DFT results

| Crystal | Case | Theory | Remark | Result |
|---|---|---|---|---|
| Mo-doped MgZnO₂ (Pmc2₁), 6.25% Mo_Mg, 1.3×10²¹ cm⁻³ | ordered alloy, periodic array of neutral dopants, at the undoped r2SCAN lattice, site symmetry 1 | DFT (r2SCAN) | not checked against measurements; another form is close in energy, and other methods may prefer it | spin-orbit correction to the Fermi energy measured from the conduction band minimum of the undoped host with rigid bands at the same electron density 0.000 eV |
| Se-doped In₂O₃ (Ia-3, 9.5×10²⁰ cm⁻³, 3.12% of In sites substituted) | dopants neutral and periodically repeated, 6-fold coordinated by O, cell held at the undoped r2SCAN lattice, Wyckoff site symmetry 1 | DFT (r2SCAN) | not checked against measurements; another form is close in energy, and other methods may prefer it | spin-orbit correction to the Fermi energy measured from the conduction band minimum of the undoped host with rigid bands at the same electron density -0.001 eV |
| β-Ga₂O₃:Ti (C2/m, [Ti] = 6.3×10²⁰ cm⁻³, on 1.67% of Ga sites) | supercell with periodic neutral dopants, first shell 6 O, lattice vectors of the undoped host (r2SCAN) | DFT (r2SCAN) | not checked against measurements; dopant states pin the Fermi level, so the carrier count is an estimate | spin-orbit correction to the Fermi energy measured from the conduction band minimum of the undoped host with rigid bands at the same electron density 0.000 eV |
| AlAs (F-43m) with Mg on 1.56% of the Al sites (3.4×10²⁰ cm⁻³) | periodic array of neutral dopants, at the undoped r2SCAN lattice | DFT (r2SCAN) | not checked against measurements | difference in Fermi level depth in the valence band (with SOC minus without, undoped host, rigid bands, equal hole count) 0.065 eV |
| InSb:S (F-43m, N_S = 9.0×10²⁰ cm⁻³, 6.25% of Sb sites) | periodic neutral dopants, pristine r2SCAN+rVV10 cell | DFT (r2SCAN) | not checked against measurements | spin-orbit correction to the Fermi energy measured from the conduction band minimum of the undoped host with rigid bands at the same electron density -0.127 eV |
| P-4m2 Si₃Ge with 1.9×10²⁰ Bi atoms/cm³ occupying 0.521% of the Si positions | chemically ordered alloy, neutral supercell dopants, site coordinated by 2 Si + 2 Ge, host r2SCAN lattice constants, mm2 site symmetry | DFT (r2SCAN) | not checked against measurements; another form is close in energy, and other methods may prefer it | spin-orbit correction to the Fermi energy measured from the conduction band minimum of the undoped host with rigid bands at the same electron density 0.000 eV |
| 2H-MoS2 (P63/mmc) with N on 2.08% of the S sites (7.7×10²⁰ cm⁻³) | bulk layered crystal, periodic array of neutral dopants, at the undoped r2SCAN+rVV10 lattice | r2SCAN on r2SCAN+rVV10 geometries | not checked against measurements | difference in Fermi level depth in the valence band (with SOC minus without, undoped host, rigid bands, equal hole count) 0.000 eV |
| SiGe:Zn (F-43m, N_Zn = 7.3×10²⁰ cm⁻³, 3.12% of Ge sites) | ordered alloy, neutral dopants in a periodic supercell, undoped r2SCAN lattice parameters | DFT (r2SCAN) | not checked against measurements | difference in Fermi level depth in the valence band (with SOC minus without, undoped host, rigid bands, equal hole count) 0.056 eV |
| Sn-doped α-Ga₂O₃ (R-3c) with 6.25% of the Ga sites substituted (2.6×10²¹ cm⁻³) | periodic arrangement of neutral dopant atoms, cell size and shape as in the undoped r2SCAN bulk | DFT (r2SCAN) | not checked against measurements | spin-orbit correction to the Fermi energy measured from the conduction band minimum of the undoped host with rigid bands at the same electron density 0.000 eV |
| Ga-doped MgZnO₂ (Pmc2₁), 12.5% Ga_Mg, 2.6×10²¹ cm⁻³ | ordered alloy, neutral dopants in a periodic supercell, undoped r2SCAN lattice parameters | DFT (r2SCAN) | not checked against measurements | spin-orbit correction to the Fermi energy measured from the conduction band minimum of the undoped host with rigid bands at the same electron density -0.001 eV |
| heavily beryllium-doped InAlP₂ (P-4m2) with 12.5% aluminum-site substitution (1.4×10²¹ cm⁻³) | ordered alloy, neutral dopants in a periodic supercell, undoped r2SCAN lattice parameters | DFT (r2SCAN) | not checked against measurements | difference in Fermi level depth in the valence band (with SOC minus without, undoped host, rigid bands, equal hole count) 0.026 eV |
| 2H-MoTe₂ (P63/mmc) substitutionally doped with niobium to 5.4×10²⁰ cm⁻³ (4.17% of the molybdenum sites) | regular array of neutral impurities in a bulk layered crystal clamped at its undoped r2SCAN+rVV10 lattice | r2SCAN on r2SCAN+rVV10 geometries | not checked against measurements | difference in Fermi level depth in the valence band (with SOC minus without, undoped host, rigid bands, equal hole count) -0.018 eV |
| wz-CdSe (P6_3mc) with 1.39% Br substitution on the Se sublattice, 2.4×10²⁰ cm⁻³ | periodic neutral dopants, pristine r2SCAN+rVV10 cell | DFT (r2SCAN) | not checked against measurements | spin-orbit correction to the Fermi energy measured from the conduction band minimum of the undoped host with rigid bands at the same electron density 0.003 eV |